Q: What does HSE06 on r2SCAN+rVV10 geometries give for charge-compensated Bi-doped tetragonal ZrO2 (P42/nmc) with Bi on 6.25% of cation sites and vacancies on 1.56% of O sites (stress-free, one quasi-random Zr30Bi2O63 cell) (remark: not checked against measurements)?
A: The E_HOMO − E_HOMO(polar Pca2_1 phase), anion-aligned is -0.25 eV and the ΔE_CBM vs polar Pca21 phase (anion alignment) is 0.56 eV.

Task: estimate the HSE06 on r2SCAN+rVV10 geometries result for monoclinic (P21/c) HfO2 with Gd on 6.25% of the cation sites, Si on 3.12% of the cation sites and compensating vacancies on 1.56% of the O sites (stress-free, one quasi-random Hf29Gd2SiO63 cell) (remark: not checked against measurements; 4f levels left out).
Answer: E_HOMO − E_HOMO(polar Pca2_1 phase), anion-aligned 0.05 eV and ΔE_CBM vs polar Pca21 phase (anion alignment) 0.03 eV

Task: estimate the HSE06 on r2SCAN+rVV10 geometries result for P21/c monoclinic Hf0.5Zr0.5O2 with 6.25% Al and 3.12% Ce cation-site substitution and 1.56% compensating O-site vacancies (stress-free, one quasi-random Zr15Hf14Al2CeO63 cell) (remark: not checked against measurements).
Answer: E_HOMO − E_HOMO(polar Pca2_1 phase), anion-aligned -0.03 eV and ΔE_CBM vs polar Pca21 phase (anion alignment) 0.40 eV

Task: estimate the HSE06 on r2SCAN+rVV10 geometries result for cation–anion co-doped tetragonal ZrO2 (P42/nmc) with Ga on 3.12% of cation sites and F on 1.56% of anion sites (stress-free, one quasi-random Zr31GaO63F cell) (remark: not checked against measurements).
Answer: E_HOMO − E_HOMO(polar Pca2_1 phase), anion-aligned -0.17 eV and ΔE_CBM vs polar Pca21 phase (anion alignment) 0.03 eV